Simulation summary

crystal; space group; theory; result; expt.
Cs2ZrSnTe4; P2/c; r2SCAN+rVV10; formation energy per atom -1.01 eV per atom; -
Lu(BF4)F2; Pnma; r2SCAN, of the electrons alone, at long wavelengths; "optical index n 1.422; birefringence 0.045"; -
NaBe2As2; P-3m1; r2SCAN+rVV10; "calculated density 3.70 g/cm3; signed distance to the hull of all other phases (positive above) 40 meV per atom; cohesive energy 3.37 eV per atom; density of states at the Fermi energy 0.26 per eV per atom"; -
LuFe2B6; Immm; r2SCAN, Reuss's bound at 300 K; r2SCAN-calculated K_Reuss at 300 K 202 GPa; -
LiSrSb; P-6m2; r2SCAN+rVV10; net magnetic moment μ 0.00 Bohr magnetons per atom; -
Ca4Hg3Zn4F18; P-1; DD-r2SCANH with spin-orbit coupling; calculated band gap 4.51 eV; -
B3PS2; R3m; HSE06; calculated band gap 2.03 eV; -
Ca2Pt2Ge; C2/c; r2SCAN; net magnetic moment μ 0.00 Bohr magnetons per atom; -
2H-carborundum; -; HSE06; calculated Eg^dir 5.06 eV; SiC (cubic, F-43m): smallest direct gap = 6.0 eV (300 K)
K3Ba3AsP2; Cmcm; r2SCAN+rVV10; "calculated density 3.90 g/cm3; signed distance to the hull of all other phases (positive above) -14 meV per atom; cohesive energy 3.12 eV per atom"; -
ordered Sr0.5Ca3.5Pd; Fm-3m; r2SCAN; "lowest of the three principal plasma energies 3.30 eV; total solar absorptance of a smooth, flat surface 29 %; localized surface plasmon resonance quality factor −ε1/ε2 at 633 nm 1.37; R(633 nm) 70 %; daylight transmittance at a film thickness of 10 nm 57 %; reflectance difference between polarizations at 633 nm 0 points"; -
BiTe2; P4/nmm; r2SCAN+rVV10; "total solar absorptance of a smooth, flat surface 32 %; localized surface plasmon resonance quality factor −ε1/ε2 at 633 nm 0.39; R(633 nm) 66 %"; -